First-principles data

At the harmonic transition-state theory on rev-vdW-DF2 level, AlH(CH₃)Br_ads → AlH(CH₃)_ads + Br_ads on aluminum-terminated Al₃Ta(110) (remark: this method missed its lab check on barriers; no saddle was found on the path) shows a log10 of the rate constant of the forward reaction in s⁻¹ at 200 °C of 9.5, a log10 of the rate constant of the forward reaction in s⁻¹ at 300 °C of 10.3, a log10 of the rate constant of the forward reaction in s⁻¹ at 400 °C of 10.8, a common logarithm of the rate constant of the back reaction in s⁻¹ per site, at 300 °C and unit coverages of 13.1 and a base-10 logarithm of the reactive sticking coefficient at 300 °C of 0.0.
At the PBEsol on HSE06 geometries level, La on Zr's site in monoclinic ZrO2 in P21/c (charge +2, spin 3/2, about C1 symmetry, nucleus: Zr with 7 O at 2.01 to 2.35 Å, 6.66 Å from the atom with the most spin) (remark: a lower, rearranged state exists; the isotropic part lacks core polarization) shows an axial hyperfine parameter b of ⁹¹Zr (defined by A∥ = a + 2b) of -0.54 MHz.
According to DFT-LDA, ZrO₂ (polar orthorhombic Pca2₁) doped with Mg on 9.38% of the cation sublattice and charge-balanced by vacancies on 4.69% of O sites (zero external stress, single Zr₂₉Mg₃O₆₁ SQS cell, concerted ferroelectric switching by O migration across the cation layers via Pbcm) (remark: not checked against measurements; a more distorted form of the stress-free polar phase is lower) has a switching barrier Eb of 138.5 meV per formula unit, an energy of the switched state referenced to the as-built state, dopants staying on the same sites of 32.0 meV per formula unit and a Ps along c (ΔP/2) of 74.8 μC cm⁻².
According to r²SCAN+rVV10, the reaction F* + BF2* → BF3 (ligand's removal by a reducing agent's fragment; following BF3 → BF2* + F*; the grafted B is bonded to two Rh of the surface) on Rh(111) surface, no adsorbates or surface termination groups (surface cell area 0.99 nm²) (remark: not checked against measurements; r2SCAN+rVV10's magnetism here may be an artefact) has a forward reaction barrier, Ea,fwd of 0.14 eV, a backward barrier from the adsorbed products of 0.98 eV and a ΔE‡_overall, largest rise from any state to a subsequent one, desorption step included of 0.36 eV.
At the CCSD(T)//ωB97X-D3(BJ) level, the gas-phase dissociative ionization e⁻ + SiHEt2 → SiEt2⁺ + H + 2 e⁻ (remark: not checked against measurements) shows a thermodynamic threshold energy at 0 K of 10.42 eV.
According to r²SCAN, a Ga atom (bonded to 4 O at 1.81 to 1.88 Å) (the higher in coupling of 2 such) in a-In–Ga–Zn–O with cation ratio In:Ga:Zn = 3:1:2 (pristine structure from quench run 4) (remark: such values missed their lab check; a learned potential made the glass) has a ⁷¹Ga quadrupolar coupling constant C_Q of 18.6 MHz and a ηQ of 0.39.
According to PBEsol ΔSCF on r²SCAN+rVV10 geometries, a surface N atom (bonded to 2 H and Si, and to Hf of the adsorbate; donating an H bond to N; 0.1 Å above the adsorbate-free surface's top heavy atom; one of 2 alike) beside the adsorbed product of the step Hf-N-H* + SiH2I2 → Hf-N-SiH2I* + HI (earlier: HfCl4 binds at N-H and loses Cl as HCl, then NH3 replaces the grafted group's Cl with NH2, releasing HCl (three times)) on β-Si₃N₄ (0001) with surface densities of 6.0 nm⁻² for NH₂ and 6.0 nm⁻² for NH (adsorption density 0.67 nm⁻²) (remark: its lab check passed, but had no case like this; the product may have lower forms) has an EB(N 1s) (adsorbate-free surface E_vac = 0, calibrated to one experimental line) of 402.13 eV and a N 1s core-level shift with respect to the substrate line of 1.58 eV.
According to GGA-PBEsol, Ruddlesden-Popper-type Ba₃Ti₂O₇ ((001)-oriented film under -2% biaxial strain, space group I4/mmm, axes of the ideal Ruddlesden-Popper cell with a ≤ b, single domain, 0 K, constant strain) (remark: the same calculation in r2SCAN+rVV10 missed its lab check) has an out-of-plane dielectric constant between fields of ±1 MV/cm of 35.9, an induced OOP polarization at a bias field of 1 MV/cm of 3.09 μC cm⁻² and a stored energy density at an out-of-plane field of 1 MV/cm of 1.55 J/cm³.
According to GGA-PBEsol, MgO in the rock-salt structure with Be occupying 5 of the 16 Mg sites in the cell (most stable configuration found, fully relaxed, P1 symmetry, pseudocubic a ≤ b ≤ c, clamped single-domain values at 0 K) (remark: the same calculation in r2SCAN+rVV10 missed its lab check; the rock-salt cell is probably only metastable; r2SCAN+rVV10 misses the rise in permittivity seen in real (Be,Mg)O films) has an avg. static dielectric constant κ of 10.1, a static εr (E ∥ a) of 9.90, a static permittivity in the b direction of 10.0 and a c-axis static dielectric constant of 10.5.
At the HSE level, the vacancy–vacancy complex (VB–VN) in cubic BN (charge -1, spin 1/2, about Cs symmetry, nucleus: B with 4 N at 1.47 to 1.59 Å, 3.05 Å from the atom with the most spin, mean of 2 alike) (remark: in a test radical the isotropic part was over 25% off the all-electron value) shows a smallest-magnitude principal value of the ¹¹B hyperfine tensor of -2.17 MHz, a ¹¹B principal hyperfine component A2 (intermediate in magnitude) of -4.11 MHz, a ¹¹B hyperfine tensor eigenvalue of largest magnitude of -4.78 MHz and a part of the ¹¹B hyperfine constant a_iso due to core-electron spin polarization of 0.38 MHz.
According to ωB97M-V//ωB97X-D3(BJ), the gas-phase dissociation ZnEt(NiPr2) → ZnEt + NiPr2 (remark: not checked against measurements) has a bond dissociation energy at 0 K of 3.07 eV.
At the a collision-limit estimate on CCSD(T)//PBE0-D3(BJ) level, the gas-phase reaction SnCl2(NH2Me) → SnCl2 + MeNH2 (remark: not checked against measurements) shows a log10(k∞,max/s⁻¹) at 200 °C of 6.4, a log10(k∞,max/s⁻¹) at 300 °C of 8.4 and a log10(k∞,max/s⁻¹) at 400 °C of 9.8.
According to rev-vdW-DF2//r²SCAN+rVV10, the reaction OH* + CF3COOH → O2CCF3* + H2O on methylated amorphous SiO2 (a model of SiOCH), with 2.8 Si-CH3 and 1.4 OH per nm² (1.45 nm² cell) (remark: r2SCAN+rVV10 missed its lab check on barriers; one patch of a glass that a learned potential made; the slab may have a lower form) has an activation barrier from the adsorbed state of 1.04 eV and a ΔE‡ relative to the separated reactants of 0.28 eV.
According to harmonic transition-state theory on RPBE//rev-vdW-DF2, Co(CO)₃(NO)* dissociation to Co(CO)₂(NO)* and CO* on Si-precovered, Si-terminated CoSi₂(111) (16.1 added atoms/nm²) (1.12 nm² surface supercell) (remark: the reactant is unbound in this method, so this means little) has a log10 of the rate constant of the forward reaction in s⁻¹ at 200 °C of 2.4, a log10 of the rate constant of the forward reaction in s⁻¹ at 300 °C of 4.3 and a log10 of the rate constant of the forward reaction in s⁻¹ at 400 °C of 5.7.
According to PBE0-D3(BJ)/SMD//B3LYP-D4, the aqueous cleavage of the Si-O bond of Si(OH)3-OSiH3 (a cluster model of SiO2) by water (helped by NH3) (3 further explicit waters, etchant at 1 mol/L, associative path) (remark: this method missed its lab check; the change with temperature is unreliable) has a log10 of the per-bond transition state theory rate in s⁻¹ at 80 °C in 1 M etchant of 2.4.
According to harmonic transition-state theory on rev-vdW-DF2, the reaction Ru(chd)(CO)* → Ru(CO)* + chd* on Ru(10-11) (chd: 1,3-cyclohexadiene) (remark: this method missed its lab check on barriers; close to its periodic image, so may depend on the cell's size; the barrier may be too low, as DFT didn't follow the whole path; DFT didn't follow the whole path) has a log10 of the rate constant of the forward reaction in s⁻¹ at 200 °C of -1.1, a log10 of the rate constant of the forward reaction in s⁻¹ at 300 °C of 1.3, a log10 of the rate constant of the forward reaction in s⁻¹ at 400 °C of 3.1 and a common logarithm of the rate constant of the back reaction in s⁻¹ per site, at 300 °C and unit coverages of 1.8.
According to HSE, interstitial Si in diamond cubic Si in Fd-3m (in its lowest form at each charge) has a defect level E(0/-1) − Ev, hydrostatic strain with ΔV/V₀ = -1.5% of 1.057 eV, a defect level E(0/-1) − Ev, hydrostatic strain with ΔV/V₀ = +1.5% of 1.088 eV and a Fermi level above EV at which the stable charge state changes between 0 and -1, for the lowest-energy defect orientation at -1% strain under uniaxial stress along [110] of 0.967 eV.
At the r²SCAN+rVV10//rev-vdW-DF2 level, *TiF₄ + *AlCl₂ → *AlCl₂F + *TiF₃ on Al-terminated Al₃Ti(110) (remark: this method puts whole depositions too far uphill; may include the slab's own magnetism) shows a reaction energy for separately adsorbed reactants and products of 0.30 eV.
According to r²SCAN, a Zn atom (neighbours O at 1.91, 1.99, 1.99 and 2.03 Å; nearest metal Zn at 2.78 Å; 2.46 Å from the defect) at interstitial H (charge +1; as a hydroxyl; nearest metals Zn at 2.5 Å, Zn at 2.5 Å, Zn at 2.5 Å, Zn at 2.9 Å and Ga at 2.9 Å) in a-GaZnO (Ga:Zn = 1:2) (remark: such values missed their lab check; a learned potential made the glass) has a C_Q (e²qQ/h) of ⁶⁷Zn of -19.7 MHz and a ηQ of 0.48.
According to transition-state theory on rev-vdW-DF2//r²SCAN+rVV10, tricarbonyl(trimethylenemethane)ruthenium adsorbed on a full inhibitor layer of aniline (bound by aniline → C6H6N* + H*; 2.7 per nm²) on bare NiSi(010), in the setting Pnma, whose b is the shortest axis (1.13 nm² cell, gas at 10 Pa) (remark: not checked against measurements; the slab has a lower form; with estimated vibrations) has a log10 θeq of the intact molecule at 250 °C, neglecting reactions of -8.0.
At the LAK on r²SCAN geometries level, an In atom (neighbours O at 2.10, 2.12, 2.12, 2.17 and 2.19 Å; nearest metal Ga at 3.00 Å; 3.94 Å from the defect) at an O vacancy (charge +1; the missing O was bonded to 1 In, 1 Ga and 2 Zn; nearest metals Ga at 1.9 Å, Zn at 2.2 Å, Zn at 2.2 Å, In at 2.4 Å and In at 3.5 Å) in a-In–Ga–Zn–O with cation ratio In:Ga:Zn = 3:2:1 (remark: not checked against measurements; a learned potential made the glass; it may ionize in a larger cell; the isotropic part lacks core polarization; this form is never the stable one in HSE06) shows a Fermi contact term for ¹¹⁵In of 98.0 MHz, a ¹¹⁵In A-tensor principal value (smallest by absolute value) of 96.0 MHz, a principal value of A(¹¹⁵In) with the second-largest magnitude of 96.0 MHz and a ¹¹⁵In hyperfine coupling tensor principal component (largest in magnitude) of 102 MHz.
At the rev-vdW-DF2 level, the reaction cyclo[CH2CH2CH2CH2CH2]* → cyclo[CH2CH2CH2CH2CH]* + H* on Mo/N-terminated β-Mo2N(001) shows a breaking C-H bond distance at the TS of 1.56 Å, an abs(ν_imag) at the TS, rigid slab of 977 1/cm, a net Bader charge of the adsorbate at the transition state of -0.39 e and a ΔZPE‡ (forward) of -0.16 eV.
According to B3LYP-D4/C-PCM, the intermediate in the aqueous oxidation of the Si-H bond of Si(SiH3)3-H (a cluster model of silicon) by HO2⁻ (3 further explicit waters, etchant at 1 mol/L, multistep oxidation; at this point: adduct) has a Si–H distance to the leaving group of 1.589 Å, a silicon–oxygen distance in the new bond of 1.947 Å and an entering group–reaction centre–leaving group bond angle of 175 degrees.
According to HSE, missing O atom near the interface of amorphous HfO₂ with amorphous In₃GaZn₂O₈ (at a depth of 2.1 Å in amorphous HfO₂ from interface 2, 4-fold coordinated by Hf) (remark: one site in one model) has a net magnetic moment (spin only) in charge state +2 of 0.00 Bohr magnetons and a shortest Hf–Hf internuclear distance across the vacancy with defect charge q = +2 of 3.55 Å.